| Formula | Space group | Case | measured | Method | Remark | Result |
|---|---|---|---|---|---|---|
| ordered Hf0.5Zr0.375Ti0.125 | No. 31 | - | - | DFT-PBEsol | - | DOS within ~0.4 eV of EF 1.095 states/eV per atom |
| tetragonal spinel V2MnO4 | No. 141 | Ti-on-vanadium substitution, 1 in 8 | - | HSE12s | not the ground state | total spin magnetic moment of the cell 35 μB; largest single-site spin moment (m_max) 4.319 μB |
| Au7Pd3 | No. 12 | Pt-on-Au substitution (site 3 of 4), 2.86% Pt | - | hybrid DFT (HSE06) | - | DOS within ~0.4 eV of EF 0.253 states/eV per atom |
| Sc4CuAg5 | Cmmm | - | - | SG4 | - | DOS within ~0.4 eV of EF 0.692 states/eV per atom; ΔH_mix relative to Sc2Ag3 (I4/mmm) and Sc2Cu3 (I4/mmm) 13.74 meV per atom |
| Zn2AgSc4Mg (11-20) | No. 166 | 4.8 Å film | - | DFT-PBEsol | - | DOS within ~0.2 eV of EF 1.428 states/eV per atom |
| YMnC2 | P63/mmc | Ge substituting for C, 1 in 16 | - | SCAN+rVV10 | - | DOS within ~0.4 eV of EF 0.349 states/eV per atom; DOS spin polarization near EF 12.56 %; total spin magnetic moment of the cell 20.13 μB; largest single-site spin moment (m_max) 3.040 μB |
| In3MnZr | No. 10 | - | - | PET-OMat-S (machine-learned potential) | not the ground state | bulk modulus B0 67 GPa |
| NiRh5Mg2B2 | No. 127 | - | - | DFT (r2SCAN) | - | DOS within ~0.4 eV of EF 0.480 states/eV per atom; DOS spin polarization near EF -22.31 %; largest single-site spin moment (m_max) 0.983 μB |
| La3Cr2N6 | I4/mmm | - | - | HISS | doubtful | largest single-site spin moment (m_max) 1.749 μB |
| VW2Fe4Ga | Pmmm | - | - | DFT (r2SCAN) | doubtful | net magnetization 0.89 μB per atom |
| PtTeSe4 | No. 12 | 2D sheet, 1 layer | - | rVV10 | - | calculated minimum direct band gap 0.682 eV |
| GaIn8Mg6 | No. 148 | neutral interstitial In, 30-atom cell | - | v2-sregTM | - | DOS within ~0.4 eV of EF 0.404 states/eV per atom |
| ordered Ga0.25Al0.75Sb | No. 9 | - | - | r2SCAN+D3(BJ)-ATM | - | calculated largest spacing between adjacent energy levels near the Fermi level 1.355 eV; calculated gap between the highest occupied and lowest unoccupied levels 1.355 eV |
| normal spinel SnMg2O4 | - | - | longitudinal speed of sound 6.83 km/s (spinel, polycrystal), transverse speed of sound 3.91 km/s (spinel, polycrystal) | DFT (r2SCAN) | - | vL (polycrystal) 7.291 km s⁻¹; polycrystalline shear wave velocity 3.900 km s⁻¹; θD^el 579.2 K |
| AlIn2NAs2 (11-20) | No. 156 | 5.9 Å film | - | DFT (r2SCAN) | - | VBM depth below vacuum 5.12 eV |
| ZnRu2W | No. 123 | - | - | hybrid DFT (HSE06) | - | DOS within ~0.2 eV of EF 0.396 states/eV per atom; average band velocity magnitude at EF 4.277 10⁵ m/s |